DFT results

## alpha-cristobalite SiO2 (101) surface carrying 4.9 × 10¹⁴ single silanols/cm², band of the Si-O stretch of OH bonded to Si (mixed with the motion of the slab's own bonds; one mode per cell) at the reacting site after the step O-H* + GaMe3 → O-GaMe2* + CH4, 1.6 nm² cell
rev-vdW-DF2 results
remark: such values missed their lab check in r2SCAN+rVV10; the product may have lower forms
harmonic wavenumber: 890 1/cm

## elemental silicon, N substitutional neighboring an interstitial F atom, charge 0, C1 but nearly Cs symmetry, local vibrational mode: the 3rd highest of 3
RPBE at r2SCAN's lattice results
harmonic wavenumber for a supercell of 64 lattice sites with single-k-point sampling: 645 1/cm

## β-Si3N4(0001) with NH2 and NH coverages of 6.0 and 6.0 nm⁻², band of the wag of NH2 bonded to two Si (one mode per cell) at the reacting site after the step N-MoF5* + N2H4 → N-MoF4(NHNH2)* + HF (earlier: MoF6 binds at N-H and loses F as HF; one surface proton had also moved), 1.5 nm² cell
r2SCAN+rVV10 results
remark: such values missed their lab check in r2SCAN+rVV10; the product may have lower forms
harmonic wavenumber: 1215 1/cm
harmonic band position after H → D exchange: 950 1/cm

## hydroxylated monoclinic HfO2(-111), with 2.3 terminal OH and 2.3 bridging OH per nm², band of the bend of OH bonded to two Hf (the 4th highest in wavenumber of 4 such; one mode per cell) at the reacting site after the step O-H* + Hf(OMe)4 → O-Hf(OMe)3* + MeOH, 1.3 nm² cell
DFT (PBEsol) results
remark: such values missed their lab check in r2SCAN+rVV10; the product may have lower forms
harmonic wavenumber: 818 1/cm